zinc blende GaAs, Be_Ga-V_Ga pair, net spin 2 μB at charge -2 and 1 μB at charge -3 by DFT (r2SCAN) (remark: the pair isn't bound at some charges; this method missed its lab check) -> trap level E_t − E_v (2-/3-) 0.53 eV, trap depth E_c − E_t (2-/3-) 0.43 eV
zinc-blende ZnS (F-43m), Co on Zn's site by r2SCAN with HSE06 band edges (remark: less sure for a partly filled d or f shell; the host's gap may be too narrow; this method missed its lab check) -> trap level E_t − E_v (0/1-) 2.74 eV, trap depth E_c − E_t (0/1-) 0.63 eV
β-Ga₂O₃, S_O-Hᵢ pair, on the O site with 3 Ga neighbours at a mean 1.91 Å, net spin 1 μB at charge +2 and 0 μB at charge +1 by hybrid DFT (HSE06) (remark: one charge is never the lowest (negative U); the pair isn't bound at some charges) -> trap level E_t − E_v (2+/1+) 0.75 eV, trap depth E_c − E_t (2+/1+) 3.46 eV
Zr on Mo's site beside an adatom of H in free-standing monolayer 2H-MoSe2 by r2SCAN+rVV10 + SOC (remark: the same atoms are lower as another defect; such values missed their lab check) -> trap level E_t − E_v (0/1-) 0.47 eV, trap depth E_c − E_t (0/1-) 0.99 eV, vacuum-aligned ε(0/-1) -5.01 eV
rutile SnO2 (P42/mnm), Sc on Sn's site, in its lowest form at each charge by HSEsol (remark: not checked against measurements) -> trap level E_t − E_v (1+/0) 0.23 eV, ∂(ε(+1/0) − E_VBM)/∂P -6 meV/GPa, pressure derivative of the (+1/0) level depth below the conduction-band minimum 59 meV/GPa
stibnite Sb2S3 (Pnma), Bi on S's site, on the 4c site with 3 Sb neighbours at a mean 2.75 Å by G₀W₀@r2SCAN + r2SCAN+rVV10 relaxation energies (remark: spin-orbit coupling matters here, and is left out; a lower state may be missing; not converged with the cell's size; not checked against measurements) -> trap level E_t − E_v (1+/1-) 1.14 eV
Ag-for-Pd substitution in suspended single-layer penta-PdS₂ by rev-vdW-DF2 (remark: such values missed their lab check) -> trap level E_t − E_v (1+/0) -0.04 eV, trap depth E_c − E_t (1+/0) 1.34 eV, vacuum-aligned ε(+1/0) -5.82 eV, trap level E_t − E_v (0/1-) 1.30 eV, trap depth E_c − E_t (0/1-) 0.00 eV, vacuum-aligned ε(0/-1) -4.48 eV
monoclinic HfO2 (P21/c), Sc on Hf's site next to Si on Hf's site, in its lowest form at each charge by hybrid DFT (HSE06) (remark: not checked against measurements) -> trap level E_t − E_v (1-/2-) 4.84 eV, ∂(ε(-1/-2) − E_VBM)/∂P 26 meV/GPa, pressure derivative of the (-1/-2) level depth below the conduction-band minimum -26 meV/GPa